## La2ScGe2 (lanthanum scandium germanide) (No. 127), non-spin-polarized
r²SCAN results
enthalpy of formation: -0.87 eV/atom

## manganese bismuth telluride (Bi2MnTe4) (No. 166)
r2SCAN+rVV10 results
enthalpy of formation: -0.34 eV/atom

## caesium pentafluorotellurate(IV) (CsTeF5) (No. 62)
r²SCAN results
enthalpy of formation: -2.61 eV/atom

## Ba16Sc7ZrMo8O48 (No. 139)
r2SCAN+U results
enthalpy of formation: -3.12 eV/atom

## Ti16CoSi31 (titanium cobalt silicide) (No. 5)
r²SCAN results
enthalpy of formation: -0.49 eV/atom

## ordered Mg0.125Zn0.875TiN2 (No. 1)
r2SCANh results
enthalpy of formation: -1.15 eV/atom

## W3Fe3C (tungsten iron carbide) (No. 227)
r²SCAN results
enthalpy of formation: 0.04 eV/atom

## AgMnVO4 (Pnma)
r2SCAN+U results
enthalpy of formation: -1.89 eV/atom

## Ga3Tc(NO2)4(NO3)16 (No. 82)
r2SCAN+rVV10 results
enthalpy of formation: -0.44 eV/atom

## Nb16Be24Si8Br (P1), no spin
r²SCAN results
enthalpy of formation: -0.29 eV/atom

## Zr2FeNiSb2 (R3m)
r²SCAN results
enthalpy of formation: -0.68 eV/atom

## TiNiSi-type LaPdSn
r2SCAN+rVV10 results
enthalpy of formation: -0.99 eV/atom